Computed values

Within DFT (PBEsol), Bi1 Sb1 Sc2 (P63/mmc, hexagonal) (at 4 GPa) (remark: without LO-TO splitting) is found to have a highest zone-center phonon of 262 cm-1.
Cs2MgPbSe4 (I-42m) (on the lattice of Cs2MgPbTe4) was studied in PET-OMAD-S (machine-learned potential) (remark: without LO-TO splitting), where its highest zone-center phonon equals 239 cm-1.